Simulation summary

LAK predicts that Mo₆C₅ (No. 12) (remark: doubtful: it includes the strain energy of another functional's geometry) has a formation energy from the elements of 0.05 eV/atom. PBEsol predicts that RuPtPdNi (No. 47) (+1.5% shear deformation between [001] and [010]) (remark: doubtful) has an average Fermi velocity of 3.003 10⁵ m/s. r2SCAN gives Ba₃Ca (No. 221) a formation energy from the elements of 0.04 eV/atom. PBEsol predicts that HfSi₃O₈ (No. 42) (6 GPa) has a V/N of 19.3 A^3/atom.